{"compound": "orthorhombic CdInRh", "space_group": "Imma", "method": "WC", "remark": "doubtful: it includes the strain energy of another functional's geometry", "ΔE_mix vs. I4/mcm RhIn2 and I4/mcm RhCd2 [meV atom⁻¹]": -48.73}